DFT results

## Ca2FeIr4Ge3 (P-4m2)
PBEsol+SOC results
net magnetization: 0.3 Bohr magnetons per atom